The Mg–S complex (Mg<sub>Si</sub>–S<sub>O</sub>) in α-quartz SiO<sub>2</sub> (charge +2, C1 symmetry) was studied in RPBE at r2SCAN's lattice, where its mean S–O distance (defect S to 2 O neighbours) equals 1.633 Å. Within PBEsol at r2SCAN's lattice, the Li–S complex (Li<sub>Ga</sub>–S<sub>O</sub>) in beta-Ga<sub>2</sub>O<sub>3</sub> (charge +2, at a 6-fold site of Ga and a 4-fold site of O, C1 but nearly Cs symmetry) is found to have a mean S–O distance (defect S to 2 O neighbours) of 1.599 Å and a length of the shortest Li–O bond at the defect center of 1.776 Å. Within PBEsol at r2SCAN's lattice, the Mg–S complex (Mg<sub>Hf</sub>–S<sub>O</sub>) in m-HfO<sub>2</sub> (charge +2, at a 3-fold site of O, C1 symmetry) is found to have a mean S–O distance (defect S to 2 O neighbours) of 1.601 Å.